Computed values

WC run on CuCoFeTi (P4mm) finished: density of states within about 0.2 eV of the Fermi level = 0.737 states/eV per atom, mean Fermi velocity = 2.070 10⁵ m/s, spin polarisation near the Fermi level = -45.14 %, largest spin moment on one atom = 1.908 μB
GGA-PBE run on TaWS2Se2, two-dimensional crystal finished: density of states within about 0.2 eV of the Fermi level = 0.535 states/eV per atom
rev-vdW-DF2 run on Sn2ZrAg2Sr (R3m) finished: density of states within about 0.2 eV of the Fermi level = 0.208 states/eV per atom
GGA-PBE run on ordered Sn0.375Ge0.625 (Pm), ε_biax = +1% in the (001) plane finished: density of states within about 0.2 eV of the Fermi level = 0.113 states/eV per atom